DFT results

With optB88-vdW//rev-vdW-DF2, we obtain for the reaction HI* → H* + I* on Ru(0001) precovered with 1.3 PhEt per nm² (1.59 nm² cell, PhEt: ethylbenzene) (remark: the same calculation in rev-vdW-DF2 missed its lab check on clean surfaces' barriers) an activation barrier from the adsorbed reactant of 0.19 eV and a reverse activation barrier from the separately adsorbed products of 2.36 eV.